{"formula": "TiTa3C3", "sg": "R3m, #160", "xc": "DFT (LDA)", "density of states within about 0.2 eV of the Fermi level [states/eV per atom]": 0.491}
{"formula": "(100)-oriented GaSb surface", "sg": "I-4m2, #119", "case": "16.3 Å film", "xc": "DFT-PBEsol", "remark": "doubtful", "density of states within about 0.2 eV of the Fermi level [states/eV per atom]": 0.445}